{"formula": "gaseous SiH2(NMe2)2", "case": "name: bis(dimethylamino)silane", "xc": "B2GP-PLYP-D3(BJ)//ωB97X-D3(BJ)", "remark": "not checked against measurements", "ionization energy without geometry relaxation [eV]": 8.28, "adiabatic ionization potential [eV]": 7.53}
{"formula": "gaseous SiHMe", "case": "name: hydrido(methyl)silicon", "xc": "ωB97M-V//ωB97X-D3(BJ)", "remark": "not checked against measurements", "ionization energy without geometry relaxation [eV]": 8.70, "adiabatic ionization potential [eV]": 8.30, "E(neutral) − E(anion) with both at the neutral equilibrium geometry [eV]": 0.53, "anion vertical detachment energy [eV]": 0.64}
{"formula": "gaseous TeCl(OMe)", "case": "name: chloro(methoxo)tellurium", "xc": "CCSD(T)//ωB97X-D3(BJ)", "remark": "not checked against measurements", "ionization energy without geometry relaxation [eV]": 8.55, "adiabatic ionization potential [eV]": 8.35, "E(neutral) − E(anion) with both at the neutral equilibrium geometry [eV]": 0.40, "adiabatic electron affinity E_ea [eV]": 1.89, "anion vertical detachment energy [eV]": 3.28}
{"formula": "gaseous WF3Cl3", "case": "name: trichlorotrifluorotungsten", "xc": "B2GP-PLYP-D3(BJ)//ωB97X-D3(BJ)", "remark": "not checked against measurements", "ionization energy without geometry relaxation [eV]": 11.70, "adiabatic ionization potential [eV]": 10.80, "E(neutral) − E(anion) with both at the neutral equilibrium geometry [eV]": 3.53, "adiabatic electron affinity E_ea [eV]": 3.82, "anion vertical detachment energy [eV]": 4.04}
{"formula": "gaseous Ru(CO)2", "case": "name: dicarbonylruthenium", "xc": "ωB97M-V//ωB97X-D3(BJ)", "remark": "not checked against measurements", "ionization energy without geometry relaxation [eV]": 7.45, "E(neutral) − E(anion) with both at the neutral equilibrium geometry [eV]": 0.83, "adiabatic electron affinity E_ea [eV]": 1.18, "anion vertical detachment energy [eV]": 1.85}
{"formula": "gaseous iPrCp", "case": "name: isopropylcyclopentadienyl radical", "xc": "CCSD(T)//ωB97X-D3(BJ)", "remark": "not checked against measurements", "ionization energy without geometry relaxation [eV]": 8.03, "adiabatic ionisation potential (AIP) for forming the rearranged cation [eV]": 7.12, "E(neutral) − E(anion) with both at the neutral equilibrium geometry [eV]": 1.55, "anion vertical detachment energy [eV]": 1.95}
{"formula": "gaseous V(O)Me2", "case": "name: dimethyloxovanadium", "xc": "B2GP-PLYP-D3(BJ)//ωB97X-D3(BJ)", "remark": "not checked against measurements", "ionization energy without geometry relaxation [eV]": 7.96, "adiabatic ionization potential [eV]": 7.71, "E(neutral) − E(anion) with both at the neutral equilibrium geometry [eV]": 0.58, "adiabatic electron affinity E_ea [eV]": 1.33, "anion vertical detachment energy [eV]": 1.68}
{"formula": "gaseous Ir(MeCp)(C2H4)", "case": "name: (ethylene)(methylcyclopentadienyl)iridium", "xc": "PBE0-D3(BJ)//ωB97X-D3(BJ)", "remark": "not checked against measurements", "ionization energy without geometry relaxation [eV]": 6.94, "adiabatic ionization potential [eV]": 6.65, "E(neutral) − E(anion) with both at the neutral equilibrium geometry [eV]": 0.48, "adiabatic electron affinity E_ea [eV]": 0.77, "anion vertical detachment energy [eV]": 1.02}